DFT (r2SCAN) run on ScNi4Zn2 [I4/mmm, #139] finished: volume = 12.7 Å³ per atom
DFT (r2SCAN) run on Ti3MnAl2 [Cmmm, #65] finished: volume = 15.0 Å³ per atom